Calculated properties

monoclinic Cs2NaInBr4 (P2/m) was studied in SevenNet-l3i5 (machine-learned potential), where its E_f equals -1.52 eV per atom.